Simulation summary

Li2SrGeS4 (I-42m); DSH; calculated energy band gap 3.95 eV; vs expt.: band gap = 3.75 eV (tetragonal)
HfZr4Ag (P4/mmm); v2-sregTM; calculated energy band gap 0.00 eV
Al2PSb (Pmc21), (001) biaxial strain, ε = +1%; HSE06; calculated energy band gap 1.44 eV
Hf2TiSnS4Se4 (C2/m); SG4; calculated energy band gap 0.00 eV
Cu2Co2PtNi (P4/mmm); OFR2; calculated energy band gap 0.00 eV
BaB2SnO6 (R-3), (0001) biaxial strain, ε = -1%; r²SCAN+SOC; calculated energy band gap 4.59 eV
CdScAsS (R3m); sX-LDA; calculated energy band gap 1.88 eV
Ni6AlSi (P4/mmm); MS-PBEl; calculated energy band gap 0.00 eV
NaAgHgSiSeTe3 (P1); HSE06; calculated energy band gap 1.01 eV
ZrNbN2 (P-6), on the lattice of ZrWN2; TPSS; calculated energy band gap 0.00 eV
chalcopyrite MgSiP2 (I-42d); HSE06; calculated energy band gap 2.01 eV; vs expt.: band gap = 2.03 eV (chalcopyrite, 298 K, pseudodirect, E perpendicular to c, photoconductivity)
L21 HfPd2Al; LDA; calculated energy band gap 0.00 eV; vs expt.: band gap = 0 eV (L2_1, a metal, no gap)
GeSiC2 (P-6m2), +1.5% uniaxial deformation along [1-100], cell otherwise fixed; HSE06+D3(BJ); calculated energy band gap 2.22 eV
ZnO (F-43m); GW (G0W0 from PBE); calculated energy band gap 1.80 eV; vs expt.: band gap = 3.27 eV (zinc blende)
ScTiMn4 (F-43m); PBEsol+DMFT; calculated energy band gap 0.00 eV
SrSnH6 (Fm-3m); GLLB-SC; calculated energy band gap 4.20 eV
TaRh2 (P21/m); LDA; calculated energy band gap 0.00 eV
Sc2RuIn (P4/mmm), pressure: 4.5 GPa; MS2; calculated energy band gap 0.00 eV
La2W4SiGe3C2 (I4mm), +1.6% uniaxial strain along [110], other dimensions held; HSE06; calculated energy band gap 0.00 eV
AuZn3 (Pm-3m), using the AuNi3 cell parameters; r²SCAN+rVV10; calculated energy band gap 0.00 eV; vs expt.: unstrained AuZn3 (primitive cubic, Pm-3n): band gap = 0 eV (a metal, no gap)
GeSO (Cm); HSE06; calculated energy band gap 1.99 eV
Sr2PdCu (R3m); HSE12; calculated energy band gap 0.00 eV
ilmenite-type ZnSiO3 (R-3), pressure: 2.5 GPa; HSE06; calculated energy band gap 6.10 eV
GaSn3C3N (Pm); B3PW91; calculated energy band gap 1.73 eV
YPd2Ga (P63/mmc), pressure: 9 GPa; LDA+SOC; calculated energy band gap 0.00 eV
Au4H4SeS3 (Cm); HSE06+D3(BJ); calculated energy band gap 2.64 eV
Ag2CdGeS2Te2 (C2); r²SCAN; calculated energy band gap 0.54 eV
Pt5S3Se5Te2 (P3m1), pressure: 8 GPa; rVV10; calculated energy band gap 0.00 eV
Ba3SrGa4Si4 (P-6m2), uniaxial strain ε = -2.25% along [0001]; HISS; calculated energy band gap 0.00 eV
MgCdSe2 (Pmmn); r²SCAN0; calculated energy band gap 2.30 eV
PNO2F6 (Cmmm), pressure: 0.5 GPa; HISS; calculated energy band gap 6.54 eV
CeSn3O8 (Pm-3m); HSE06; calculated energy band gap 1.96 eV